Calculated properties

crystal & case & method & remark & thermodynamic threshold (T = 0 K) [eV] \\
\hline
the gas-phase dissociative electron attachment e⁻ + ScEt2(NH2) → ScEt(NH2)⁻ + C2H5 & - & ωB97M-V//ωB97X-D3(BJ) & not checked against measurements & 2.19 \\
gas-phase dissociative electron attachment e⁻ + CoCp(C2Me2) → Co(C2Me2) + Cp⁻ & C2Me2: 2-butyne & r2SCAN-D4//ωB97X-D3(BJ) & not checked against measurements; a ground state's spin is unsure & 2.44 \\
gas-phase dissociative electron attachment e⁻ + YH(NEtMe)2 → Y(NEtMe)2 + H⁻ & - & r2SCAN-D4//ωB97X-D3(BJ) & not checked against measurements & 2.29 \\
gas-phase dissociative ionization e⁻ + BMe2(CH2SiMe3) → BMe2⁺ + CH2SiMe3 + 2 e⁻ & - & CCSD(T)//ωB97X-D3(BJ) & not checked against measurements & 10.58 \\
gas-phase dissociative electron attachment e⁻ + S(NEtMe)2 → S(NEtMe) + NEtMe⁻ & - & ωB97M-V//ωB97X-D3(BJ) & not checked against measurements & 1.46 \\
gas-phase dissociative electron attachment e⁻ + RuH(iPr-amd)(CO)2 → Ru(iPr-amd)(CO)2⁻ + H & iPr-amd: N,N'-diisopropylacetamidinato & r2SCAN-D4//ωB97X-D3(BJ) & not checked against measurements & 1.04 \\
gas-phase dissociative electron attachment e⁻ + Y(iPr-fmd)3 → Y(iPr-fmd)2⁻ + iPr-fmd & iPr-fmd: N,N'-diisopropylformamidinato & B2GP-PLYP-D3(BJ)//ωB97X-D3(BJ) & not checked against measurements; a ground state's spin is unsure & 5.69 \\
the gas-phase dissociative electron attachment e⁻ + Y(NH2)(NMe2)2 → Y(NH2)(NMe2) + NMe2⁻ & - & CCSD(T)//ωB97X-D3(BJ) & not checked against measurements & 3.13 \\
gas-phase channel e⁻ + LaCl$_3$·C4H8O → LaCl$_3$⁺ + C4H8O + 2 e⁻ & thf: tetrahydrofuran & ωB97M-V//ωB97X-D3(BJ) & not checked against measurements & 11.50 \\
gas-phase dissociative ionization e⁻ + Ti(NMe2)(OH) → Ti(OH) + NMe2⁺ (rearranged) + 2 e⁻ & - & B2GP-PLYP-D3(BJ)//ωB97X-D3(BJ) & not checked against measurements; a ground state's spin is unsure & 9.43 \\
gas-phase dissociative ionization e⁻ + SnMe2(iPr) → SnMe(iPr) + CH3⁺ + 2 e⁻ & - & CCSD(T)//ωB97X-D3(BJ) & not checked against measurements & 11.51 \\
SiF$_3$(N(SiMe3)2) + e⁻ → SiF$_3$ + [N(SiMe3)2]⁺ (rearranged) + 2 e⁻, gas phase & hmds: bis(trimethylsilyl)amido & ωB97M-V//ωB97X-D3(BJ) & not checked against measurements & 11.01 \\
gas-phase dissociative ionization e⁻ + Co(vtms)(CO)(NO) → Co(vtms)(NO) + CO⁺ + 2 e⁻ & vtms: vinyltrimethylsilane & B2GP-PLYP-D3(BJ)//ωB97X-D3(BJ) & not checked against measurements & 15.74 \\
gas-phase electron-impact dissociative ionization e + Pt(CO)$_3$(PH$_3$) → Pt(CO)$_2$(PH$_3$)⁺ + CO + 2e & - & CCSD(T)//ωB97X-D3(BJ) & not checked against measurements & 8.33 \\
gas-phase dissociative ionization e⁻ + MnCp(CO)(PF3) → Mn(CO)(PF3)⁺ + Cp + 2 e⁻ & - & r2SCAN-D4//ωB97X-D3(BJ) & not checked against measurements; a ground state's spin is unsure & 10.69 \\
gas-phase ion-pair formation e⁻ + MgCp(OSiMe3) → Mg(OSiMe3)⁺ (rearranged) + Cp⁻ + e⁻ & - & r2SCAN-D4//ωB97X-D3(BJ) & not checked against measurements & 8.75 \\
gas-phase ion-pair formation e⁻ + LaH(OEt)2 → La(OEt)2⁺ + H⁻ + e⁻ & - & PBE0-D3(BJ)//ωB97X-D3(BJ) & not checked against measurements & 6.82 \\
gas-phase dissociative ionization e⁻ + WCl5(OSiMe3) → WCl4(OSiMe3) + Cl⁺ + 2 e⁻ & - & PBE0-D3(BJ)//ωB97X-D3(BJ) & not checked against measurements & 15.25 \\
the gas-phase dissociative ionization e⁻ + SbCl2(OiPr) → SbCl(OiPr)⁺ + Cl + 2 e⁻ & - & ωB97M-V//ωB97X-D3(BJ) & not checked against measurements & 11.01 \\
the gas-phase dissociative electron attachment e⁻ + Hf(SiCl3)(NMe2)3 → Hf(SiCl3)(NMe2)2⁻ + NMe2 & - & ωB97M-V//ωB97X-D3(BJ) & not checked against measurements; a ground state's spin is unsure & 3.49 \\
gas-phase dissociative ionization e⁻ + Pt(CO)2(NMe3) → Pt(CO)2⁺ + NMe3 + 2 e⁻ & - & PBE0-D3(BJ)//ωB97X-D3(BJ) & not checked against measurements & 9.66 \\
gas-phase dissociative electron attachment e⁻ + CoCp(NCMe) → Co(NCMe) + Cp⁻ & NCMe: acetonitrile & r2SCAN-D4//ωB97X-D3(BJ) & not checked against measurements; a ground state's spin is unsure & 2.30 \\
gas-phase dissociative ionization e⁻ + ZrCl2(OiPr) → ZrCl(OiPr)⁺ + Cl + 2 e⁻ & - & CCSD(T)//ωB97X-D3(BJ) & not checked against measurements & 11.73 \\
dissociative electron attachment to gas-phase La(NCO)$_3$ producing La(NCO)$_2$⁻ and NCO & - & ωB97M-V//ωB97X-D3(BJ) & not checked against measurements & 3.90 \\